Calculations on Ti6Rh2MnCo3 (I4mm) with DFT (PBEsol) yield an energy of mixing from Ti3RhCo2 and Ti3RhMn2 in the P4/mmm structure of -13.28 meV/atom, a Poisson's ratio (Hill average) of 0.356, a longitudinal speed of sound in a polycrystal of 5.993 km/s, a transverse speed of sound in a polycrystal of 2.831 km/s and an elastic Debye temperature of 400.9 K.